Computed values

hydroxylated m-ZrO2(-111), OH_br density = 4.5 nm⁻² (br = bridging), reaction O-H* + O-Zr(NMe2)3* → (O)2Zr(NMe2)2* + HNMe2 (later ligand exchange; following O-H* + Zr(NMe2)4 → O-Zr(NMe2)3* + HNMe2; the grafted Zr is bonded to two O of the surface), 1.33 nm² cell
functional: r2SCAN+rVV10
remark: not checked against measurements
ΔE_r at the best site identified, products at infinite separation: 0.93 eV
reaction energy with products still adsorbed: 0.62 eV

amorphous Al2O3, reaction Al-O + NH3 → Al-NH2 + H-O of one molecule with one Al-O bond, at one 1.88 Å bond picked for a low transition state, with the attacked Al bonded to 5 O, and the leaving O to 3 Al at angles of 94° and 131° to the bond
functional: r2SCAN+rVV10
remark: this method missed its lab check on reaction energies; a learned potential made the glass; other bonds change too; the search is unsure in glasses with a metal; the attacked bond doesn't fully break
product-state energy with the free molecule plus empty glass as the zero of energy (negative = more stable): 0.12 eV

decomposition of surface-bound Mo(CO) to Mo* and CO* on Si-terminated tetragonal MoSi2 (112)
functional: RPBE//rev-vdW-DF2
remark: this method puts whole depositions too far uphill
reaction energy with each species adsorbed separately: 1.33 eV

*SiBr2I → *SiBr2 + *I on C54-TiSi2(111) (Si-terminated)
functional: r2SCAN+rVV10//rev-vdW-DF2
remark: not checked against measurements
reaction energy with each species adsorbed separately: -0.20 eV

dissociation of adsorbed CHNH2 into adsorbed CNH2 and an adsorbed H atom on Ni-terminated δ-Ni2Si(100) (axes b < a < c)
functional: optB88-vdW//rev-vdW-DF2
remark: not checked against measurements
reaction energy with each species adsorbed separately: 0.49 eV

non-crystalline SrTiO3, reaction Ti-O + H2O → Ti-OH + H-O of one molecule with one Ti-O bond, at one 1.96 Å bond picked for a low product, with the attacked Ti bonded to 5 O, and the leaving O to 2 Ti and 1 Sr at angles of 103° and 121° to the bond
functional: PBE0-D3(BJ) on r2SCAN+rVV10 geometries
remark: the same calculation in r2SCAN+rVV10 missed its lab check on reaction energies; a learned potential made the glass; other bonds change too; the search is unsure in glasses with a metal; the attacked bond doesn't fully break
product-state energy with the free molecule plus empty glass as the zero of energy (negative = more stable): -1.38 eV

surface dissociation step CH3N(CH2)CH3* + * → CH3N(CH)CH3* + H* on Al/Rh-terminated RhAl(110)
functional: RPBE//rev-vdW-DF2
remark: not checked against measurements
reaction energy with each species adsorbed separately: -0.10 eV

the reaction CHCHCHCHC* → CHCHCHC* + CH* on Ru/Si-terminated CsCl-type RuSi(110)
functional: r2SCAN+rVV10//rev-vdW-DF2
remark: not checked against measurements; the surface itself rearranges
reaction energy with each species adsorbed separately: 0.69 eV